DFT results

tetragonal ordered SrZr₀.₅Hf₀.₅O₃ (I4/m) by DFT (PBE) => lowest zone-centre optic mode frequency (negative when imaginary) -82.50 cm-1